First-principles data

| compound | symmetry | system | theory | remark | result |
|---|---|---|---|---|---|
| baddeleyite-type HfO2 | - | Lu_Hf-Cu_i, charge +1, spin 1/2, about C1 symmetry, nucleus: Hf with 7 O at 2.05 to 2.20 Å and 1 Cu at 2.55 Å, 2.55 Å from the atom with the most spin | PBEsol on HSE06 geometries | hardly checked against measurements for such a metal; the isotropic part lacks core polarization | isotropic hyperfine coupling constant of ¹⁷⁷Hf -5.40 MHz; ¹⁷⁷Hf anisotropic hyperfine parameter b (A∥ = a + 2b) -0.22 MHz |
| transition state of the gas-phase reaction Ru(C2H5)Cp(CO)2 + Si(CH3)(OSiH3)3 → Ru(CH3)Cp(CO)2 + Si(OSiH3)3(CH2CH3) | - | singlet path; second reactant: a molecular model of a methyl; surface modeled: a low-k organosilicate | ωB97X-D3(BJ) | - | forming Si–C bond length 2.73 angstrom; Mayer bond order between the bond-forming Si and C atoms 0.12 |
| Al2Cu | #140 | random substitution of aluminum by silver, concentration 4% on the aluminum sublattice, 2.9 per 100 sites overall, frozen ions, orientationally averaged | PBEsol + Kubo-Greenwood | - | ρ_res 8.5 μΩ·cm; ρ_res/c (c = defect concentration) 3.0 μΩ cm per % of sites |
| H interstitial in amorphous In-Sn-O (In:Sn = 5:1) | - | model 3 (155 atoms/cell) | DD-PBE0 | a learned potential made the glass; not checked against measurements | charge transition level ε(+1/-1) below the CBM using the lowest-energy site of each charge state (-1 state restricted to the hydride) -1.11 eV; defect level +1/-1 below EC (positive = below the CBM), with each charge state at its minimum-energy site -0.58 eV |
| In-Ga-Zn oxide (amorphous, 4:1:1 metal atomic ratio) | - | O atom (bonded to 1 In and 2 Ga; 3.21 Å from the defect) at an O vacancy (charge 0; the missing O was bonded to 2 In and 1 Ga; nearest metals In at 1.3 Å, In at 1.9 Å, Ga at 2.6 Å, Zn at 3.1 Å and In at 3.9 Å) | LAK on r2SCAN geometries | such values missed their lab check; a learned potential made the glass; the sign means little, as η is near 1 | ¹⁷O quadrupolar coupling constant C_Q 4.61 MHz |
| bond scission of adsorbed PFO that gives PO* and F* on rhodium (100) | - | - | harmonic transition-state theory on rev-vdW-DF2 | this method missed its lab check on barriers | log10 of the forward rate constant in s⁻¹ at 200 °C 2.4; log10 of the forward rate constant in s⁻¹ at 300 °C 4.4; log10 of the forward rate constant in s⁻¹ at 400 °C 5.7; log10 of the reverse reaction rate per site in s⁻¹ at unit coverages and 300 °C 4.0 |
| hydroxylated (-111) face of monoclinic-phase ZrO2 bearing 4.5 bridging OH groups per square nanometer | - | Cl atom (in Cl4Ta; bonded to Ta, and to Zr of the surface; accepting an H bond from O; Cl-Ta 2.47 Å, Cl-surface Zr 2.68 Å) of the adsorbed product of the step O-H* + TaCl5 → O-TaCl4* + HCl, adsorption density 0.75 nm⁻² | r2SCAN ΔSCF on r2SCAN+rVV10 geometries | its lab check passed, but had no case like this; the product may have lower forms | Cl 2p3/2 binding energy (referenced to the vacuum level of the adsorbate-free surface, calibrated to one measured line) 203.68 eV |
| In-Ga-Zn oxide (amorphous, 3:2:1 metal atomic ratio) | - | O atom (bonded to 2 In and 2 Ga; 3.93 Å from the defect) at an O vacancy holding one H (charge -1; as H on metal; the missing O was bonded to 3 In; nearest metals In at 1.9 Å, In at 2.0 Å, In at 2.4 Å, In at 3.0 Å and Ga at 3.5 Å) | LAK on r2SCAN geometries | such values missed their lab check; a learned potential made the glass; metals trap two of the electrons, and in HSE06 such forms are almost never as stable as charge +1 | ¹⁷O quadrupolar coupling constant C_Q 2.28 MHz |
| hafnon (HfO4Si) | - | B_Si-Si_Hf, charge state -1 | r2SCAN | - | Bader partial charge q on one oxygen atom lying 3.1 Å from the defect center -1.48 e; Bader partial charge q on one hafnium atom lying 3.2 Å from the defect center 2.72 e; Bader partial charge q on one hafnium atom lying 4.0 Å from the defect center 2.73 e; O Bader charge (mean of 2 atoms, 4.3 Å from defect centre) -1.47 e; Bader partial charge q on one silicon atom lying 5.0 Å from the defect center 3.19 e; Bader partial charge q on one oxygen atom lying 6.2 Å from the defect center -1.46 e |
| amorphous In-Ga-Zn oxide (In:Ga:Zn = 2:1:3) | - | In atom (neighbours O at 2.07, 2.14, 2.17 and 2.23 Å; H at 1.97 Å; nearest metal Zn at 3.22 Å; 1.97 Å from the defect) at an O vacancy holding one H (charge +1; as H on metal; the missing O was bonded to 2 In and 1 Ga; nearest metals In at 2.1 Å, In at 2.3 Å, Ga at 2.7 Å, Zn at 3.0 Å and Ga at 3.2 Å) | r2SCAN ΔSCF | not checked against measurements; a learned potential made the glass; includes a lasting rearrangement of the glass; without the cell's charged background, about 0.2 eV higher per unit of positive charge | In 3d BE shift vs. mean In BE of the defect-free film 0.55 eV |
| layered Ruddlesden-Popper perovskite Sr4Ti3O10 | - | (001) film clamped to the lattice of LaNiO3, space group Cmce | r2SCAN+rVV10 | not checked against measurements; the Ruddlesden-Popper cell can't hold tilts that may lower it | average Sr bond length 2.669 angstrom; shortest Sr–X bond (X = any bonded atom) 2.497 angstrom; effective number of nearest neighbors around Sr 9.9; max. Sr displacement from ideal site 0.05 angstrom; average Ti bond length 1.934 angstrom; shortest Ti–X bond (X = any bonded atom) 1.908 angstrom |
| hydroxylated α-cristobalite SiO2(101) (single silanols, 4.9 OH/nm²) | - | band of the O-H stretch of weakly hydrogen-bonded OH bonded to Si (one mode per cell) at the reacting site before the step O-SiMe3* + SiH2(NEt2)2 → O-SiH2(NEt2)* + SiMe3(NEt2) (earlier: SiMe3(NMe2) binds at O-H and loses NMe2 as HNMe2), slab model with a cell area of 1.6 nm² | rev-vdW-DF2 | - | d_avg of the bonds involved in the stretching mode 0.981 angstrom |